r2SCAN gives Zn16NbSi15O48 in P1, triclinic (remark: the magnetic order is undecided) a net magnetic moment μ of 0.01 μB/atom. r2SCAN predicts that Ba2AuBi in Fm-3m, cubic has a net magnetic moment μ of 0.00 μB/atom. LDA predicts that W4Cr5 in I4/mmm, tetragonal has a net magnetic moment μ of 0.00 μB/atom. r2SCAN gives Na6Sr18ScRu5O36 in P-3, trigonal (remark: the magnetic order is undecided) a net magnetic moment μ of 0.20 μB/atom. r2SCAN gives Co16CuSi15 in Fm-3m, cubic a net magnetic moment μ of 0.42 μB/atom. r2SCAN gives PrNiGe3 in Cmmm, orthorhombic (remark: 4f moments left out) a net magnetic moment μ of 0.00 μB/atom. r2SCAN predicts that BaZnIn3 in I4mm, tetragonal has a net magnetic moment μ of 0.00 μB/atom. r2SCAN gives CoNiGe in P63/mmc a net magnetic moment μ of 0.00 μB/atom. r2SCAN gives Ba8SrAg6 in R-3 (remark: the magnetic order is undecided) a net magnetic moment μ of 0.06 μB/atom. r2SCAN+rVV10 predicts that TlTaWO6 in Ima2, orthorhombic has a net magnetic moment μ of 0.00 μB/atom. r2SCAN+rVV10 gives Bi7NiSb24S48 in Cm, monoclinic (remark: the magnetic order is undecided) a net magnetic moment μ of 0.00 μB/atom. r2SCAN predicts that MnTe2 in Pnnm, orthorhombic has a net magnetic moment μ of 0.00 μB/atom. r2SCAN0 gives SrZr(BO3)2 in R-3 a net magnetic moment μ of 0.00 μB/atom. r2SCAN gives Sc2HfTaN4 in P-6m2 (remark: the magnetic order is undecided) a net magnetic moment μ of 0.06 μB/atom. HSE06 predicts that SrYCuS3 in Pnma, orthorhombic has a net magnetic moment μ of 0.00 μB/atom. r2SCAN predicts that Sr6ZrO8 in Fm-3m, cubic has a net magnetic moment μ of 0.00 μB/atom. r2SCAN+U predicts that Cs2CoSiO4 in Cmc2_1, orthorhombic has a net magnetic moment μ of 0.00 μB/atom. r2SCAN gives PtTh4Te4 in C2/m, monoclinic a net magnetic moment μ of 0.00 μB/atom. r2SCANh gives ordered Mg0.25Zn0.75Te in I-42m, tetragonal a net magnetic moment μ of 0.00 μB/atom. r2SCAN+rVV10 predicts that MnRh2O4 in Fd-3m has a net magnetic moment μ of 0.00 μB/atom. r2SCAN+U predicts that Na2NpO4 in Pbca has a net magnetic moment μ of 0.00 μB/atom. r2SCAN+U predicts that Bi5Fe2O12 in C2/m, monoclinic (remark: the magnetic order is undecided) has a net magnetic moment μ of 0.47 μB/atom. HSE06+D3 predicts that ZrSe2S in P2_1/m, monoclinic has a net magnetic moment μ of 0.00 μB/atom. PBEsol predicts that Nb3Ge2 in P4/mbm, tetragonal has a net magnetic moment μ of 0.00 μB/atom. r2SCAN+rVV10 gives Ba2NiRh in R3m, rhombohedral (remark: the magnetic order is undecided) a net magnetic moment μ of 0.16 μB/atom. r2SCAN+rVV10 predicts that Hf3Al3C5 in P6_3/mmc, hexagonal has a net magnetic moment μ of 0.00 μB/atom. r2SCAN predicts that Y3NiRh in P21/m has a net magnetic moment μ of 0.00 μB/atom. HSE06 gives CaAlTaO5 in C2/c a net magnetic moment μ of 0.00 μB/atom. r2SCAN gives Zn16MnHf15O48 in R3, rhombohedral (remark: the magnetic order is undecided) a net magnetic moment μ of 0.04 μB/atom. r2SCAN+rVV10 gives CoTe in F-43m a net magnetic moment μ of 0.00 μB/atom. PBEsol gives Sc11Ge10 in I4/mmm, tetragonal a net magnetic moment μ of 0.00 μB/atom. r2SCAN+rVV10 predicts that Ta2V3Ge in P6_3/mmc, hexagonal has a net magnetic moment μ of 0.00 μB/atom.